Simulation summary

1. monoclinic Hf$_{2}$Nb$_{2}$C$_{3}$ (C2/m, monoclinic): derived from Eliashberg theory (on r2SCAN's linear response, with PBEsol's spin-orbit correction) thermodynamic critical field μ₀H_c(T = 0 K) 0 mT
2. monoclinic Sc$_{5}$AsTe$_{5}$ (C2/m, monoclinic): derived from Eliashberg theory (on r2SCAN's linear response, with PBEsol's spin-orbit correction) thermodynamic critical field μ₀H_c(T = 0 K) 0 mT
3. TaNbB (Cmcm): derived from Eliashberg theory (on r2SCAN's linear response, with PBEsol's spin-orbit correction) thermodynamic critical field μ₀H_c(T = 0 K) 0 mT
4. orthorhombic PtGe$_{4}$ (Ccce, orthorhombic): derived from Eliashberg theory (on r2SCAN's linear response, with PBEsol's spin-orbit correction) thermodynamic critical field μ₀H_c(T = 0 K) 0 mT
5. orthorhombic AcMg$_{2}$Cu (Cmcm, orthorhombic): Eliashberg theory (on r2SCAN's linear response, with PBEsol's spin-orbit correction) thermodynamic critical field μ₀H_c(T = 0 K) 0 mT
6. tetragonal Li$_{2}$NiSn$_{2}$ (I4$_{1}$/amd, tetragonal): derived from Eliashberg theory (on r2SCAN's linear response, with PBEsol's spin-orbit correction) thermodynamic critical field μ₀H_c(T = 0 K) 0 mT
7. orthorhombic Y$_{2}$CuTe (Cmcm, orthorhombic): derived from Eliashberg theory (on r2SCAN's linear response, with PBEsol's spin-orbit correction) thermodynamic critical field μ₀H_c(T = 0 K) 2 mT
8. rhombohedral ThB$_{2}$C (R$\bar{3}$m, rhombohedral): derived from Eliashberg theory (on r2SCAN's linear response, with PBEsol's spin-orbit correction) thermodynamic critical field μ₀H_c(T = 0 K) 0 mT
9. trigonal LiBa$_{2}$Sn$_{6}$ (P$\bar{3}$m1, trigonal): derived from Eliashberg theory (on r2SCAN's linear response, with PBEsol's spin-orbit correction) thermodynamic critical field μ₀H_c(T = 0 K) 32 mT